Computed values

According to optPBE-vdW, Ta2VFe3 (R-3m) has an electronic density of states near the Fermi level (within about 0.4 eV) of 1.253 states/eV per atom, a spin polarisation near the Fermi level of -13.03 % and a maximum spin magnetic moment on a single atom of 1.170 Bohr magnetons.
At the BLYP level, V₅W₁₁ (P4/mmm) shows an electronic density of states near the Fermi level (within about 0.4 eV) of 0.521 states/eV per atom.
At the r2SCAN level, Al₂Ga₂Se₃S₂ (Cm) shows an electronic density of states near the Fermi level (within about 0.4 eV) of 0.201 states/eV per atom and a ΔH_mix relative to Al₄Se₃S₂ (C2/m) and Ga₄Se₃S₂ (C2/m) of -41.90 meV atom⁻¹.
According to MS-PBEl, a Ti dopant on a vanadium site in Rb₂LiVF₆ (Fm3̄m) (1/4 substitution) (remark: doubtful: the average over energy may be far from the value at the Fermi level itself, and can even change the other way) has an electronic density of states near the Fermi level (within about 0.4 eV) of 0.220 states/eV per atom.